DFT results

We ran r2SCAN+rVV10 on perovskite BaZrO3 (stress-free, space group I4/mcm) (remark: not checked against measurements; its symmetry isn't settled) and found that its mean distance between barium and its coordinating neighbours is 2.960 Å, its shortest Ba bond length is 2.899 Å, its CN_eff(Ba) is 11.9, its Δr_max(Ba) from the ideal site is 0.00 Å, its mean distance between zirconium and its coordinating neighbours is 2.098 Å and its shortest Zr bond length is 2.098 Å.
When the reaction C5H7O2* + H2O → Hacac + OH* at a full inhibitor layer of acetylacetone (enol) (bound by Hacac + OH* → C5H7O2* + H2O; 3.0 per nm²) on hydroxylated monoclinic ZrO2(-111), with 4.5 bridging OH per nm² (1.33 nm² cell, gas at 10 Pa) is calculated with transition-state theory on rev-vdW-DF2//r2SCAN+rVV10 (remark: r2SCAN+rVV10 missed its lab check on layers' densities and losses; an upper limit), the E_a(from adsorbed state, 250 °C) in the Arrhenius rate law is 1.42 eV, the log10 of the rate constant from the adsorbed state in s⁻¹ at 250 °C is -1.2 and the log10 of the reactive sticking coefficient at 250 °C is -12.0.
We ran ωB97M(2)//PBE0-D3(BJ) on the gas-phase reaction Zn(NiPr2)2 → Zn(NHiPr)(NiPr2) + propene (remark: not checked against measurements) and found that its ΔH‡_298K for a single step is 259.7 kJ/mol.
We ran r2SCAN-D4//ωB97X-D3(BJ) on the gas-phase dissociative ionization e⁻ + WOCl4(SMe2) → WCl4(SMe2) + O⁺ + 2 e⁻ (remark: not checked against measurements) and found that its thermochemical threshold at 0 K is 19.68 eV.